Computed values

| Compound | Symmetry | Method | Remark | Result |
|---|---|---|---|---|
| Ba2NiIrO6 | C2/m | r2SCAN+U | the magnetic order is undecided | maximum local moment m_max 1.65 μ_B; net magnetization 0.00 T; energy by which FM order is favored over the best competing order -15 meV per magnetic atom |
| SnRu2U2 | P4/mbm, #127 | r2SCAN meta-GGA | - | maximum local moment m_max 1.64 μ_B; net magnetization 0.38 T; modulus of the electron spin polarization P(E_F) 48 %; energy by which FM order is favored over the best competing order 21 meV per magnetic atom |
| MnBeCl4 | Cmcm, #63 | r2SCAN+U | - | maximum local moment m_max 4.47 μ_B; net magnetization 0.00 T; energy by which FM order is favored over the best competing order -2 meV per magnetic atom |
| Co2Cs2O5 | P-3c1, #165 | r2SCAN meta-GGA | - | maximum local moment m_max 2.64 μ_B; net magnetization 0.00 T; energy by which FM order is favored over the best competing order -526.9 meV per magnetic atom |
| Ce2Ni3Si5 | Ibam | r2SCAN meta-GGA | - | maximum local moment m_max 0.73 μ_B; net magnetization 0.00 T; modulus of the electron spin polarization P(E_F) 0.0 %; energy by which FM order is favored over the best competing order -11 meV per magnetic atom |
| Mn2BaN2 | I4/mmm, #139 | HSE06 hybrid DFT | - | maximum local moment m_max 3.69 μ_B; net magnetization 0.00 T |
| ZrLuF6 | Fm-3m, #225 | r2SCAN meta-GGA | - | maximum local moment m_max 0.43 μ_B; net magnetization 0.00 T; energy by which FM order is favored over the best competing order -3 meV per magnetic atom |
| NiCuO2 | P63/mmc, #194 | r2SCAN meta-GGA | - | maximum local moment m_max 1.08 μ_B; net magnetization 0.28 T; modulus of the electron spin polarization P(E_F) 100 %; energy by which FM order is favored over the best competing order 25 meV per magnetic atom |